Simulation summary

ZnHgSeTe (space group R3m, No. 160), Se_Hg (q = 0) defect, 28-atom simulation cell by PBEsol (remark: doubtful) => total spin moment ms of the cell 0.207 μ_B, highest spin moment of any atom 0.028 μ_B
3R-silver aluminate(11-20) surface, 8.6 Å thick layer by LDA (remark: doubtful: it includes the strain energy of another functional's geometry) => γ_surf 1.6 J m⁻²
WTi(100) surface (space group Cmmm, No. 65), 9.4 Å thick layer by PBEsol => work function 3.9 eV
AlGa3N3P (space group P3m1, No. 156) by r²SCAN (remark: doubtful: it includes the strain energy of another functional's geometry) => formation energy -0.5 eV per atom
AuTa2Zr (space group Ama2, No. 40) by PET-MAD-S 1.6 (machine-learned potential) => V/N 19 A^3/atom
hexagonal zinc indium sulfide (space group P63mc, No. 186), 2D sheet, 1-layer slab by PBE+D3(BJ) (remark: doubtful) => work function 6.5 eV
Zr8C3N5 (space group P1, No. 1), V_N (q = 0) defect (site 5 of 5), 32-atom simulation cell by PBEsol => mean outward displacement of first-shell atoms from the defect site 0.073 Å, greatest distance moved by any host atom 0.105 Å
NiPd2PtGe4 (space group Pm, No. 6), As_Ge defect (next to 2 Ni, 3 Pd and 1 Pt), 25% As doping by r²SCAN => electronic density of states near the Fermi level (within about 0.4 eV) 0.352 states/eV per atom
HfZrO4 (space group P-4m2), neutral Zr interstitial, 24-atom cell, from the pure elements by PET-OMat-S (machine-learned potential) => energy of formation 3.9 eV
PtNi3Si4 (space group R3) by LDA => electronic density of states near the Fermi level (within about 0.4 eV) 0.380 states/eV per atom
magnesium acetylide (space group I4/mmm, No. 139) by PET-OMAD-S (machine-learned potential) => V/N 12 A^3/atom
In2Sc2YN5 (space group R-3m, No. 166), Al_In defect, 1 of 6 replaced by PBEsol (remark: doubtful: it includes the strain energy of another functional's geometry) => ΔE_sub -2.2 eV
Pt2Rh (space group P-3m1, No. 164), V_Pt (q = 0) defect, +1.5% equibiaxial strain in (0001) ∥ cubic {111}, supercell size: 27 atoms, μ at the Rh-rich limit by WC (remark: doubtful: it includes the strain energy of another functional's geometry) => energy of formation 1.8 eV
Cu3Li2NaCl6 (space group P31m, No. 157) by PBE => computed band gap 1.3 eV
AlInAsSb (space group R3m, No. 160) by HSEsol => computed minimum direct energy gap 0.743 eV
Be3MgO4(11-20) surface (space group P3m1, No. 156), 5.7 Å thick layer by PBE => mean NN distance 1.617 Å, slab thickness between the outermost nuclei 4.907 Å, minimum atomic pair distance r_min 1.531 Å
Al2GaInSb4 (space group P-4m2, No. 115) by r2SCAN+D3(BJ)-ATM (remark: doubtful) => orientationally averaged electronic relative permittivity εr,∞ 12.95
ZrTa2HfSi4 (space group Pmm2, No. 25) by PBE => electronic density of states near the Fermi level (within about 0.4 eV) 0.493 states/eV per atom
MnAl2O4 spinel (space group Fd-3m), neutral Mn vacancy, 28-atom cell, from the pure elements by PBE => energy of formation 3.5 eV
NiPdGe2(100) surface (space group Pmn21, No. 31), 5.3 Å thick layer by PET-OMat-S (machine-learned potential) => γ_surf 1.0 J m⁻²
Al2GaInO6 (space group Cm, No. 8) by HSEsol => computed band gap 4.2 eV
ε-gallium selenide, V_Ga (q = 0) defect (site 1 of 2), biaxially strained by -0.75% in the (0001) plane, supercell of 32 atoms, selenium-rich by PBE+D3 (remark: doubtful: it includes the strain energy of another functional's geometry) => energy of formation 1.5 eV
IrTiSi2(010) surface (space group Pmc21, No. 26), 4.6 Å thick layer by PBEsol => work function 4.8 eV
AlGa3N3As (space group P3m1, No. 156), V_Ga (q = 0) defect (next to 3 N), 32-atom supercell, elemental reference states by LDA (remark: doubtful: it includes the strain energy of another functional's geometry) => energy of formation 0.3 eV